Computed values

1. low-density amorphous structure of InGaZnO$_4$ at 5.53 grams per cubic centimetre, 11 O atoms (those within 4 Å of the defect) at an O vacancy (charge +2; the missing O was bonded to 2 Ga and 2 Zn; nearest metals Zn at 2.1 Å, Ga at 2.3 Å, Ga at 2.4 Å, Zn at 2.4 Å and Ga at 2.9 Å): DFT (r2SCAN) (remark: not checked against measurements; a learned potential made the glass; without the cell's charged background, about 0.2 eV higher per unit of positive charge) mean O 1s binding energy shift in the initial-state approximation, relative to the same atoms without the defect 0.57 eV
2. a-Ga-Zn-O (cation ratio Ga:Zn = 1:5), 10 O atoms (those within 4 Å of the defect) at an O vacancy holding one H (charge -1; as H on metal; the missing O was bonded to 4 Zn; nearest metals Zn at 1.7 Å, Zn at 2.1 Å, Zn at 2.2 Å, Zn at 2.7 Å and Ga at 3.1 Å): DFT (r2SCAN) (remark: not checked against measurements; a learned potential made the glass; it may ionize in a larger cell; metals trap two of the electrons, and in HSE06 such forms are almost never as stable as charge +1; without the cell's charged background, about 0.2 eV higher per unit of positive charge) mean O 1s binding energy shift in the initial-state approximation, relative to the same atoms without the defect -0.14 eV
3. SiO2 on 4H-SiC(11-20), model's 52 O atoms bonded to two Si in the amorphous SiO2 in a stack: PBEsol on HSE06 geometries (remark: atoms' shifts narrowly missed their lab check; one small model of the interface) mean O 1s chemical shift (initial state) from the average binding energy in the bulk-like region of the amorphous SiO$_2$ 0.06 eV, min. initial-state O 1s CLS (vs. a-SiO$_2$ interior average) -0.25 eV, highest O 1s core-level BE shift excluding final-state effects, referenced to the mean line inside the amorphous SiO$_2$ 0.47 eV